- amorphous InGaZnO4, O atom (of a hydroxyl; neighbours Zn at 2.08 Å (which has 4 O), Ga at 2.13 Å (5 O), In at 2.18 Å (5 O); H at 0.974 Å; 0.97 Å from the defect) at interstitial H (charge +1; as a hydroxyl; nearest metals Zn at 2.5 Å, Ga at 2.5 Å, In at 2.6 Å, In at 3.4 Å and In at 3.4 Å): r2SCAN with a full core hole (remark: such values missed their lab check; a learned potential made the glass) shift of the onset of the O K-edge absorption (relative to the same atom without the defect) 2.21 eV, shift of the centroid of the O K-edge absorption (relative to the same atom without the defect) 0.40 eV